Calculated properties

HSE06 on r2SCAN geometries run on 3C-SiC:Al (F-43m, [Al] = 1.8×10²¹ cm⁻³, 3.7% of Si sites), neutral dopants arranged periodically, fixed undoped r2SCAN cell, without spin-orbit interaction (remark: this method missed its lab check) finished: hole effective mass from the plasma frequency = 0.740 m_0, Drude plasma frequency = 1.83 eV
HSE06 on r2SCAN geometries run on a-InGaZnO (In:Ga:Zn = 3:2:1), O atom (bonded to 2 In and 1 Ga at 1.78 to 2.30 Å), quenched structure 2, no defects (remark: such values missed their lab check; a learned potential made the glass) finished: C_Q (e²qQ/h) of ¹⁷O = 5.06 MHz
HSE06 + Boltzmann transport with a constant mean free path run on CaCuIn2 in Cmcm, #63, DFT-r2SCAN optimised structure, a0 < c0 < b0 (remark: not checked against measurements) finished: transverse orbital magnetoresistance Δρ/ρ at Bλ = 100 T nm (averaged over three axes) = 1.6 %, transverse orbital magnetoresistance Δρ/ρ at Bλ = 1000 T nm (averaged over three axes) = 34 %, relative resistivity change from orbital motion in a longitudinal magnetic field, averaged over three axes at Bℓ = 100 T nm = 0.62 %, relative resistivity change from orbital motion in a longitudinal magnetic field, averaged over three axes at Bℓ = 1000 T nm = 13 %
HSE06 ΔSCF run on SiO2 on a 4H-SiC(1-100) substrate, Si atom (bonded to 4 C at 1.79 to 1.94 Å; 1.8 Å from the defect's centre; 1.1 Å into the 4H-SiC from the interface) at a C dangling bond (backed by three Si) (charge -1; 1.2 Å into the 4H-SiC from the interface) in a stack (remark: atoms' shifts narrowly missed their lab check; one small model of the interface; the frozen core made Si's shifts 12% too large in test molecules) finished: ΔBE (Si 2p, same atom, with defect minus without) = -1.00 eV
PBEsol + Boltzmann transport with a constant mean free path run on ScSn2 in I41/amd, #141, r2SCAN-relaxed structure (remark: not checked against measurements) finished: transverse orbital magnetoresistance Δρ/ρ at Bλ = 100 T nm (averaged over three axes) = 4.4 %, transverse orbital magnetoresistance Δρ/ρ at Bλ = 1000 T nm (averaged over three axes) = 89 %, relative resistivity change from orbital motion in a longitudinal magnetic field, averaged over three axes at Bℓ = 100 T nm = 1.8 %, relative resistivity change from orbital motion in a longitudinal magnetic field, averaged over three axes at Bℓ = 1000 T nm = 24 %
DD-RSH-CAM run on sellaite (MgF2), substitutional S on the F site (remark: this method missed its lab check on levels) finished: 300 K emission peak width (FWHM) for capture of a VBM hole by the -1 charge state = 0.88 eV
HSE06 on r2SCAN geometries run on a-InGaZnO (In:Ga:Zn = 4:1:1), O atom (bonded to 4 In; 3.39 Å from the defect) at interstitial H (charge -1; as H on metal; nearest metals In at 1.9 Å, In at 2.0 Å, Ga at 2.8 Å, In at 3.0 Å and In at 3.1 Å) (remark: such values missed their lab check; a learned potential made the glass; usually not the lowest form at this charge) finished: C_Q (e²qQ/h) of ¹⁷O = 2.15 MHz
BEEF-vdW on rev-vdW-DF2 geometries run on β-Si3N4(0001) (6.0 OH/nm², 6.0 NH/nm²), ordered monolayer of the aminosilane C6H17NSi (O-H* + R-SiMe2(NMe2) → O-SiMe2R* + HNMe2, R = ethyl), 2 × 10¹⁴ molecules/cm², 1 per cell (remark: this kind of calculation missed its lab check; such changes were mostly too negative) finished: ΔΦ (vacuum level shift, no band bending) = -1.11 eV